First-principles data

crystal; method; result
RhMg (B2) structure at a richness in magnesium of 0.8; PBE; "mean work function ⟨φ⟩ 3.08 eV; spread in work function 0 meV; average of the surface stress -0.347 N/m"
PtIn2 (C1) structure at a richness in indium of 0.8; PBE; "mean work function ⟨φ⟩ 4.09 eV; spread in work function 25 meV; average of the surface stress 0.0852 N/m"
ScOs (B2) structure at a richness in osmium of 0.3; VASP (PBEsol); "mean work function ⟨φ⟩ 2.96 eV; average of the surface stress -0.223 N/m"
AuPd (B2) structure at a richness in palladium of 0; VASP (PBEsol); "mean work function ⟨φ⟩ 5.28 eV; spread in work function 3 meV; average of the surface stress 0.726 N/m"
ZrN (B1) structure at a richness in nitrogen of 0.5; Quantum ESPRESSO (PBE, unrelaxed); "mean work function ⟨φ⟩ 2.54 eV; spread in work function 0 meV"
NiAl (B2) at Al richness 1; PBE; mean work function ⟨φ⟩ 4.53 eV